First-principles data

Crystal; Symmetry; Case; Functional; Result
CdZn4Se5; R3m; As substituting for Se (site 2 of 5), 20% As; PBE; "lattice constant a 4.077 Å; lattice constant c 51.44 Å; mean distance from the doped site to its 4 nearest neighbours 2.504 Å; change in volume per atom -0.380 %"
t-HfO₂; -; Y substituting for Hf, 1/8 substitution; PBEsol; "lattice constant a 3.594 Å; lattice constant c 5.131 Å; mean distance from the doped site to its 8 nearest neighbours 2.316 Å; change in volume per atom 2.401 %"